First-principles data

MGGAC predicts that Zr2Mo3Si4 [P21/c, No. 14] has a density of states within about 0.4 eV of the Fermi level of 0.541 states/eV per atom.

PBEsol predicts that a neutral La-on-Ba antisite in BaLa2Se3 [P-3m1] (24-atom cell, from the pure elements) has a formation energy of 0.31 eV.

r²SCAN gives a neutral In vacancy (site 4 of 5) in Pd2Ni2AgIn5 [P3m1] (30-atom cell) a density of states within about 0.4 eV of the Fermi level of 0.435 states/eV per atom.

PET-MAD-S 1.6+D3(BJ) (machine-learned potential) predicts that H8N2IBr [P4mm, No. 99] has a bulk modulus of 15 GPa.

LAK gives Zr4TaNbSi4 [P4/m, No. 83] a density of states within about 0.4 eV of the Fermi level of 0.444 states/eV per atom.

HISS predicts that the (11-20) surface plane of CsInVCl6 [P312, No. 149] (thickness t = 9.8 Å) (remark: not the ground state; doubtful: the result may owe much to the strain of another method's geometry) has a largest spin moment on one atom of 2.581 μB.

LDA gives Au substituting for Co in HfCo2Al5 [I4/mmm] (1 in 8) (remark: doubtful: it includes the strain energy of another functional's geometry) a substitution energy of 0.83 eV.

TM gives the (001) surface plane of CrCoP [Pnma, No. 62] (thickness t = 13.1 Å) a density of states within about 0.2 eV of the Fermi level of 0.718 states/eV per atom, a spin polarisation near the Fermi level of 43.89 % and a largest spin moment on one atom of 2.918 μB.

PBEsol gives Rh2Ga5 [C2/c, No. 15] a lattice constant a of 13.00 Å, a lattice constant b of 4.738 Å, a lattice constant c of 7.289 Å, a density of 8.421 g/cm³, a mean distance to the nearest neighbour of 2.494 Å and a β of the conventional cell of 103.0 °.

PET-OMat-S (machine-learned potential) gives a sheet of Ni5AlSe2 [I4/mmm] (1 layer) (remark: doubtful: it includes the strain energy of another functional's geometry) a formation energy of -0.39 eV per atom.

r²SCAN predicts that Zr2ZnN [Cmcm] has a volume of 15.6 Å³ per atom.

r²SCAN gives Mg6AuGa [I4/mmm, No. 139] a density of states within about 0.2 eV of the Fermi level of 0.321 states/eV per atom.